Task: estimate the r2SCAN+rVV10 result for Au at the Mo position in alpha-molybdic anhydride (12.5% Au doping).
Answer: total magnetization of the cell 1 μB and largest atomic spin magnetic moment 0.839 μB

Q: What does LDA give for a neutral In interstitial in InBi [Cmce] (32-atom cell)?
A: The density of states N(E) averaged over approximately EF ± 0.4 eV is 0.515 states/eV per atom.

Q: What does r²SCAN give for the (11-20) surface of Ag4Al3 [R-3m] (5.8 Å film)?
A: The surface energy is 1.01 J/m2.

Task: estimate the HSE result for a neutral Ga vacancy defect (site 2 of 3) in orthorhombic AlGa5N6 [Pmm2, no. 25] (48-atom host supercell).
Answer: computed largest spacing between adjacent energy levels near the Fermi level 1.228 eV, computed E_gap (HOMO-LUMO) 0.940 eV, total magnetization of the cell 3 μB and largest atomic spin magnetic moment 0.599 μB